Computed values

Calculations on a Ga atom (bonded to 4 O at 1.79 to 2.00 Å) in amorphous phase of In-Ga-Zn-O with 1:4:1 cation stoichiometry (melt-quench model no. 3, without defects) with HSE06 on r2SCAN geometries (remark: such values missed their lab check; a learned potential made the glass) yield a ⁷¹Ga quadrupolar coupling constant C_Q of 29.3 MHz.
Calculations on a Ga atom (bonded to 5 O at 1.86 to 2.08 Å) in amorphous In-Ga oxide (In:Ga = 1:1) (defect-free, quenched sample 8) with r2SCAN meta-GGA (remark: such values missed their lab check; a learned potential made the glass) yield a ⁷¹Ga quadrupolar coupling constant C_Q of -19.8 MHz and an asymmetry parameter of the nuclear quadrupole interaction of 0.71.
With HSE06 on r2SCAN geometries, we obtain for a Ga atom (bonded to 5 O at 1.85 to 1.98 Å) in a-GaZnO (Ga:Zn = 2:1) (melt-quench model no. 5, without defects) (remark: such values missed their lab check; a learned potential made the glass) a ⁷¹Ga quadrupolar coupling constant C_Q of 29.1 MHz.
With LAK on r2SCAN geometries, we obtain for a Ga atom (bonded to 4 O; 3.19 Å from the defect) at an O vacancy holding one H (charge +1; as H on metal; the missing O was bonded to 2 Ga and 1 Zn; nearest metals Ga at 1.8 Å, Zn at 2.2 Å, Ga at 2.9 Å, Zn at 3.1 Å and Zn at 3.2 Å) in amorphous phase of In-Ga-Zn-O with 1:1:2 cation stoichiometry (remark: such values missed their lab check; a learned potential made the glass; includes a lasting rearrangement of the glass; the sign means little, as η is near 1) a ⁷¹Ga quadrupolar coupling constant C_Q of 21.6 MHz.
Calculations on a Ga atom (bonded to 4 O; 3.78 Å from the defect) at an O vacancy holding two H (charge +2; as one H on metal and a hydroxyl; the missing O was bonded to 4 Zn; nearest metals Zn at 1.8 Å, Zn at 1.9 Å, Zn at 2.1 Å, Zn at 2.4 Å and Zn at 3.4 Å) in a-GaZnO (Ga:Zn = 1:2) with HSE06 on r2SCAN geometries (remark: such values missed their lab check; a learned potential made the glass) yield a ⁷¹Ga quadrupolar coupling constant C_Q of 23.0 MHz.
With r2SCAN meta-GGA, we obtain for a Ga atom (bonded to 4 O; 3.77 Å from the defect) at an O vacancy (charge 0; the missing O was bonded to 2 Ga and 1 Zn; nearest metals Ga at 1.5 Å, Ga at 1.6 Å, Zn at 1.9 Å, Ga at 3.5 Å and Zn at 3.5 Å) in amorphous phase of In-Ga-Zn-O with 1:3:2 cation stoichiometry (remark: such values missed their lab check; a learned potential made the glass) a ⁷¹Ga quadrupolar coupling constant C_Q of -11.4 MHz and an asymmetry parameter of the nuclear quadrupole interaction of 0.77.
With r2SCAN meta-GGA, we obtain for a Ga atom (bonded to 5 O at 1.85 to 2.21 Å) in a-GaZnO (Ga:Zn = 1:5) (melt-quench model no. 6, without defects) (remark: such values missed their lab check; a learned potential made the glass) a ⁷¹Ga quadrupolar coupling constant C_Q of 15.2 MHz and an asymmetry parameter of the nuclear quadrupole interaction of 0.80.
With r2SCAN meta-GGA, we obtain for a Ga atom (bonded to 5 O at 1.88 to 2.01 Å) in amorphous phase of In-Ga-Zn-O with 1:2:1 cation stoichiometry (melt-quench model no. 5, without defects) (remark: such values missed their lab check; a learned potential made the glass) a ⁷¹Ga quadrupolar coupling constant C_Q of 20.0 MHz and an asymmetry parameter of the nuclear quadrupole interaction of 0.04.
Calculations on a Ga atom (bonded to 4 O; 2.45 Å from the defect) at interstitial H (charge -1; as a hydroxyl; nearest metals Ga at 2.3 Å, Ga at 2.4 Å, In at 2.6 Å, In at 2.8 Å and Ga at 3.0 Å) in a-InGaO (In:Ga = 2:1) with HSE06 on r2SCAN geometries (remark: such values missed their lab check; a learned potential made the glass; it may ionize in a larger cell; metals trap two of the electrons, and in HSE06 such forms are almost never as stable as charge +1; includes a lasting rearrangement of the glass) yield a ⁷¹Ga quadrupolar coupling constant C_Q of -15.1 MHz.
Calculations on a Ga atom (bonded to 5 O at 1.81 to 2.24 Å) in amorphous phase of In-Ga-Zn-O with 2:1:3 cation stoichiometry (melt-quench model no. 5, without defects) with HSE06 on r2SCAN geometries (remark: such values missed their lab check; a learned potential made the glass) yield a ⁷¹Ga quadrupolar coupling constant C_Q of -29.8 MHz.
Calculations on a Ga atom (bonded to 4 O; 3.53 Å from the defect) at an O vacancy holding one H (charge +1; as H on metal; the missing O was bonded to 2 In and 1 Ga; nearest metals Ga at 1.9 Å, In at 2.7 Å, Ga at 3.0 Å, Ga at 3.2 Å and In at 3.2 Å) in a-InGaO (In:Ga = 1:2) with LAK on r2SCAN geometries (remark: such values missed their lab check; a learned potential made the glass) yield a ⁷¹Ga quadrupolar coupling constant C_Q of 19.4 MHz.
Calculations on a Ga atom (bonded to 4 O; 3.41 Å from the defect) (the higher in coupling of 2 such) at an O vacancy with two H 4.0 and 5.8 Å away (charge +2; as one H on metal and a hydroxyl; the missing O was bonded to 3 Ga; the metals nearest to the vacant site are Ga at 2.1 Å, Ga at 2.2 Å, Ga at 2.6 Å, Ga at 2.8 Å and Ga at 3.0 Å) in a-InGaO (In:Ga = 1:5) with HSE06 on r2SCAN geometries (remark: such values missed their lab check; a learned potential made the glass; includes a lasting rearrangement of the glass) yield a ⁷¹Ga quadrupolar coupling constant C_Q of -15.1 MHz.
Calculations on a Ga atom (bonded to 4 O; 3.26 Å from the defect) at interstitial H (charge -1; as a hydroxyl; nearest metals Zn at 2.3 Å, Zn at 2.5 Å, Zn at 2.5 Å, Zn at 2.6 Å and Ga at 2.9 Å) in amorphous phase of In-Ga-Zn-O with 1:1:4 cation stoichiometry with HSE06 on r2SCAN geometries (remark: such values missed their lab check; a learned potential made the glass; it may ionize in a larger cell; metals trap two of the electrons, and in HSE06 such forms are almost never as stable as charge +1; includes a lasting rearrangement of the glass) yield a ⁷¹Ga quadrupolar coupling constant C_Q of -20.8 MHz.
With HSE06 on r2SCAN geometries, we obtain for a Ga atom (bonded to 5 O; 3.73 Å from the defect) at interstitial H (charge +1; as a hydroxyl; nearest metals In at 2.6 Å, In at 2.6 Å, In at 2.7 Å, In at 2.7 Å and In at 2.8 Å) in amorphous phase of In-Ga-Zn-O with 5:1:3 cation stoichiometry (remark: such values missed their lab check; a learned potential made the glass; the sign means little, as η is near 1) a ⁷¹Ga quadrupolar coupling constant C_Q of 10.3 MHz.
Calculations on a Ga atom (bonded to 4 O; 3.80 Å from the defect) at interstitial H (charge -1; as H on metal; nearest metals Zn at 1.6 Å, Zn at 2.0 Å, Zn at 3.2 Å, Ga at 3.2 Å and Zn at 3.5 Å) in amorphous Ga-Zn oxide (Ga:Zn = 1:1) with LAK on r2SCAN geometries (remark: such values missed their lab check; a learned potential made the glass; usually not the lowest form at this charge) yield a ⁷¹Ga quadrupolar coupling constant C_Q of -11.3 MHz.
Calculations on a Ga atom (bonded to 4 O; to 5 O without the defect; 3.05 Å from the defect) at an O vacancy holding one H (charge -1; as H on metal; the missing O was bonded to 1 In and 2 Ga; nearest metals Ga at 1.7 Å, In at 1.8 Å, Ga at 2.1 Å, Ga at 3.0 Å and Ga at 3.5 Å) in amorphous phase of In-Ga-Zn-O with 2:3:1 cation stoichiometry with r2SCAN meta-GGA (remark: such values missed their lab check; a learned potential made the glass; the structure isn't a minimum in HSE06; metals trap two of the electrons, and in HSE06 such forms are almost never as stable as charge +1; includes a lasting rearrangement of the glass) yield a ⁷¹Ga quadrupolar coupling constant C_Q of 12.3 MHz and an asymmetry parameter of the nuclear quadrupole interaction of 0.48.